When Cd7Sn (Fm-3m) (cell parameters taken from Ag7Sn) is calculated with r2SCAN+SOC, the near-Fermi-level density of states (DOS, window half-width ≈ 0.2 eV) is 0.284 states/eV per atom. We ran WC on La3ScO (Pm-3m) and found that its near-Fermi-level density of states (DOS, window half-width ≈ 0.2 eV) is 0.890 states/eV per atom. When In2NiCu (P4/mmm) is calculated with HSE06 hybrid DFT, the near-Fermi-level density of states (DOS, window half-width ≈ 0.2 eV) is 0.201 states/eV per atom and the mean carrier speed at the Fermi energy is 11.72 10⁵ m/s. We ran rev-vdW-DF2 on Hf2Mo (Cmcm) and found that its near-Fermi-level density of states (DOS, window half-width ≈ 0.2 eV) is 1.044 states/eV per atom. We ran DFT (PBEsol) on NbTi2SiC4 (P3m1) and found that its near-Fermi-level density of states (DOS, window half-width ≈ 0.2 eV) is 0.324 states/eV per atom, its G_Hill is 48.49 GPa, its Hill Young's modulus EH is 133.9 GPa, its elastic tensor component C11 is 287.2 GPa, its elastic tensor component C12 is 130.8 GPa and its elastic tensor component C13 is 140.8 GPa. We ran DFT (PBEsol) on Zn7Sn3 (C2/m) and found that its near-Fermi-level density of states (DOS, window half-width ≈ 0.2 eV) is 0.339 states/eV per atom. When Sn2Si2Ge (R3m) (-2.4% uniaxial strain along [0001]) is calculated with LAK, the near-Fermi-level density of states (DOS, window half-width ≈ 0.2 eV) is 0.025 states/eV per atom. We ran vdW-DF2 on LaMn2Sb2 (P-3m1) and found that its near-Fermi-level density of states (DOS, window half-width ≈ 0.2 eV) is 0.737 states/eV per atom and its highest spin moment of any atom is 3.702 μ_B. We ran rSCAN on NiRu2Al3 (P-3m1) and found that its near-Fermi-level density of states (DOS, window half-width ≈ 0.2 eV) is 0.220 states/eV per atom. When InNi2Si2 (I4/mmm) (cell parameters taken from MgNi2Si2) is calculated with SCAN, the near-Fermi-level density of states (DOS, window half-width ≈ 0.2 eV) is 0.509 states/eV per atom. When CoCu2Sn2 (P3m1) (at 16 GPa) is calculated with r2SCAN+rVV10, the near-Fermi-level density of states (DOS, window half-width ≈ 0.2 eV) is 0.352 states/eV per atom. We ran HSE06 hybrid DFT on Al2In2N2PAs (Pmm2) ((100) biaxial strain, ε = +2%) and found that its near-Fermi-level density of states (DOS, window half-width ≈ 0.2 eV) is 0.064 states/eV per atom, its strain-induced change in total energy is 8.422 meV per atom and its average in-plane stress (tensile positive) is 3.760 GPa. We ran HSE06 hybrid DFT on NiGaP (F-43m) and found that its near-Fermi-level density of states (DOS, window half-width ≈ 0.2 eV) is 0.210 states/eV per atom and its mean carrier speed at the Fermi energy is 7.825 10⁵ m/s. When BaLaAg2Sb2 (P-3m1) is calculated with DFT (PBEsol), the near-Fermi-level density of states (DOS, window half-width ≈ 0.2 eV) is 0.581 states/eV per atom, the G_Hill is 28.65 GPa, the Hill Young's modulus EH is 73.35 GPa, the elastic tensor component C11 is 116.7 GPa, the elastic tensor component C12 is 42.06 GPa and the elastic tensor component C13 is 40.74 GPa. When Cu4Sn (I4/m) (-1.6% biaxial strain in the (001) plane) is calculated with DFT (PBEsol), the near-Fermi-level density of states (DOS, window half-width ≈ 0.2 eV) is 0.263 states/eV per atom, the strain-induced change in total energy is 3.081 meV per atom and the average in-plane stress (tensile positive) is -2.611 GPa. When BaSrMg4 (F-43m) is calculated with r2SCAN meta-GGA, the near-Fermi-level density of states (DOS, window half-width ≈ 0.2 eV) is 0.854 states/eV per atom. When Zr2ZnAl3 (R-3m) is calculated with AM05, the near-Fermi-level density of states (DOS, window half-width ≈ 0.2 eV) is 0.496 states/eV per atom. When dinickel silicide (Fm-3m) (cell parameters taken from Ir2Si) is calculated with LAK, the near-Fermi-level density of states (DOS, window half-width ≈ 0.2 eV) is 0.498 states/eV per atom, the mean carrier speed at the Fermi energy is 5.709 10⁵ m/s, the spin polarisation in the vicinity of the Fermi level is 37.06 % and the highest spin moment of any atom is 0.251 μ_B. When ordered Ta0.75Nb0.25 (Fm-3m) is calculated with SCAN+rVV10, the near-Fermi-level density of states (DOS, window half-width ≈ 0.2 eV) is 1.332 states/eV per atom and the mean carrier speed at the Fermi energy is 5.847 10⁵ m/s. When TiWCrC3 (P3m1) (cell parameters taken from TiWTaC3) is calculated with N12, the near-Fermi-level density of states (DOS, window half-width ≈ 0.2 eV) is 0.502 states/eV per atom, the spin polarisation in the vicinity of the Fermi level is 21.04 % and the highest spin moment of any atom is 1.812 μ_B. We ran DFT-LDA on TiNbSnC (P-6m2) and found that its near-Fermi-level density of states (DOS, window half-width ≈ 0.2 eV) is 0.574 states/eV per atom. When Ag2Cu2InSn (I4mm) is calculated with DFT (PBEsol), the near-Fermi-level density of states (DOS, window half-width ≈ 0.2 eV) is 0.347 states/eV per atom, the G_Hill is 14.43 GPa, the Hill Young's modulus EH is 41.18 GPa, the elastic tensor component C11 is 114.4 GPa, the elastic tensor component C12 is 74.08 GPa and the elastic tensor component C13 is 78.75 GPa. We ran r2SCAN+rVV10 on YNi3Cu2 (P6/mmm) ((0001) biaxial strain, ε = +1.5%) and found that its near-Fermi-level density of states (DOS, window half-width ≈ 0.2 eV) is 0.675 states/eV per atom, its strain-induced change in total energy is 5.121 meV per atom and its average in-plane stress (tensile positive) is 3.944 GPa. We ran DFT (PBEsol) on Y2Fe2Ga (Immm) and found that its near-Fermi-level density of states (DOS, window half-width ≈ 0.2 eV) is 0.915 states/eV per atom, its spin polarisation in the vicinity of the Fermi level is -14.68 %, its G_Hill is 37.26 GPa, its Hill Young's modulus EH is 98.98 GPa, its highest spin moment of any atom is 1.120 μ_B and its polycrystalline Poisson's ratio ν (Hill average) is 0.328. When LuAs2P (Pm) is calculated with r2SCAN meta-GGA, the near-Fermi-level density of states (DOS, window half-width ≈ 0.2 eV) is 0.046 states/eV per atom. When In2Al2N3P (Pmm2) is calculated with DFT-LDA, the near-Fermi-level density of states (DOS, window half-width ≈ 0.2 eV) is 0.016 states/eV per atom. We ran r2SCAN meta-GGA on ZrPd3Au2 (Cmmm) and found that its near-Fermi-level density of states (DOS, window half-width ≈ 0.2 eV) is 0.331 states/eV per atom. When HfNiSi (I4/mmm) is calculated with HSE06 hybrid DFT, the near-Fermi-level density of states (DOS, window half-width ≈ 0.2 eV) is 0.470 states/eV per atom. When La2AuGe (Amm2) (cell parameters taken from La2RhGe) is calculated with r2SCAN meta-GGA, the near-Fermi-level density of states (DOS, window half-width ≈ 0.2 eV) is 0.643 states/eV per atom, the mean carrier speed at the Fermi energy is 3.479 10⁵ m/s, the isotropically averaged Drude plasma energy is 3.103 eV and the direction-averaged resistivity scaling figure of merit (ρ0λ) is 20.04 10⁻¹⁶ Ω m². When Ni2AuCd (P4/mmm) (+1% uniaxial strain along [100]) is calculated with WC, the near-Fermi-level density of states (DOS, window half-width ≈ 0.2 eV) is 0.957 states/eV per atom and the mean carrier speed at the Fermi energy is 2.909 10⁵ m/s. We ran HSEsol on zirconium diantimonide (I4/mcm) and found that its near-Fermi-level density of states (DOS, window half-width ≈ 0.2 eV) is 0.145 states/eV per atom. We ran r2SCAN+rVV10+SOC on Sc2Zn2Sn (Cmmm) and found that its near-Fermi-level density of states (DOS, window half-width ≈ 0.2 eV) is 0.794 states/eV per atom.